Crystal  Space group  Case  Method  Remark  E_vac − E_CBM [eV]
CaOCl  C2/m  two-dimensional (2D) nanosheet, 3-layer stack  vdW-DF-C09  -  4.75
MgZn3SSe3(010) surface  Cm  4.0 Å thick film  r2SCAN+D4  -  2.99
Ca2PbBr6  -  two-dimensional (2D) nanosheet  r2SCAN+rVV10  -  3.34
La2AsSb(11-20) surface  P6_3/mmc  6.6 Å thick film  HISS  doubtful: this k-mesh is coarse for a metal  3.32
GdSI  Pmmn  sheet, 1 layer  r2SCAN+D3(BJ)  -  4.27
BiSbTe3  -  two-dimensional (2D) nanosheet  PBE0@PBE  -  3.97
CsKNa2Te2(10-10) surface  P-3m1  18.5 Å thick film  HSE12  -  2.41
CaIrO4(010) surface  P2_1/c  7.7 Å thick film  r2SCAN  -  5.18
ScInSe2  R-3m  (11-20) surface, 5.8 Å film  MS2  -  3.77
Cd5SSe4  I-4  (100) surface, 9.5 Å film  HISS  -  4.45
IrAlF6  R-3  (10-10) surface, 7.1 Å film  r2SCAN  -  6.53
Na2CrF4(010) surface  P2_1/c  9.4 Å thick film  HSE06  -  1.10
SrUO4(11-20) surface  R-3m  7.8 Å thick film  r2SCAN  -  2.81
B2PSb(11-20) surface  R3m  3.5 Å thick film  HSE06  -  3.93
alpha-TeO2(101) surface  -  12.2 Å thick film  PBEsol  -  3.55
BeCd4SSe4(11-20) surface  R3m  6.2 Å thick film  HSE06  -  3.72
Pb6S5Te  P2/m  (110) surface, 11.0 Å film  r2SCAN+rVV10  -  3.98
CdHg3ZnTe5(100) surface  Imm2  9.1 Å thick film  HSE06  -  3.98
In5PAs4  Imm2  (100) surface, 8.6 Å film  r2SCAN  -  3.96
CaH2PbO2Br2(010) surface  Cm  5.8 Å thick film  r2SCAN  -  3.03
vacancy-ordered double perovskite Rb2PdBr6(110) surface  -  14.6 Å thick film  r2SCAN  -  5.93
RbAmO2F2  R-3m  (11-20) surface, 6.3 Å film  LDA+U  -  3.97
Hf3ZrS8  R-3m  two-dimensional (2D) nanosheet, 1 layer thick  LDA  -  5.46
In3Al2P4Sb  R3m  (11-20) surface, 6.2 Å film  r2SCAN  -  4.68